We ran DFT-r2SCAN on YNiGa3 (I-4m2) and found that its reflectance (λ = 450 nm) is 48 %, its reflectance (λ = 550 nm) is 47 %, its reflectance (λ = 633 nm) is 45 % and its reflectance (λ = 650 nm) is 45 %.

When PtCu₄Au₃ (I4/mmm) is calculated with DFT-r2SCAN, the reflectance (λ = 450 nm) is 54 %, the reflectance (λ = 550 nm) is 63 %, the reflectance (λ = 633 nm) is 67 % and the reflectance (λ = 650 nm) is 68 %.

We ran DFT-r2SCAN on Y₂Ni₄CuGe₃ (P-4m2) and found that its reflectance (λ = 450 nm) is 40 %, its reflectance (λ = 550 nm) is 56 %, its reflectance (λ = 633 nm) is 57 % and its reflectance (λ = 650 nm) is 57 %.

When Ru₂PdGa₃ (Cmmm) is calculated with DFT-r2SCAN, the reflectance (λ = 450 nm) is 48 %, the reflectance (λ = 550 nm) is 49 %, the reflectance (λ = 633 nm) is 50 % and the reflectance (λ = 650 nm) is 50 %.